Calculated properties

Al$_5$Co$_6$Ta (Cmmm); MACE-MPA-0 (machine-learned potential); lowest optical phonon at the zone centre (negative if imaginary): 124.6 cm⁻¹